- InGaZnO₄ in P2/m, monoclinic, Bᵢ, cation-ordered structure, lowest-energy configuration along the migration path: r2SCAN (remark: a rival form or path lies close; not checked against measurements) charge-state +3 relaxation volume, Fermi level pinned to the valence band edge 19.8 Å^3, relaxation volume for q = +3, EF at the CBM 29.3 Å^3
- single Mo adatom on α-cristobalite SiO2(101) with 4.9 Si-CH3 per nm², no reaction with the surface: HSE06+D3(BJ)//r2SCAN+rVV10 (remark: the same calculation in r2SCAN+rVV10 missed its lab check; rests on an intact structure that is metastable against reacting with the surface) energy released on adsorbing a free atom from vacuum (positive if exothermic) 0.38 eV